{"formula": "ordered W0.5Mo0.5Pt2", "sg": "P4/mmm", "xc": "EAM (force field)", "lowest ω_opt(Γ) (< 0 if imaginary) [cm^-1]": 47.41}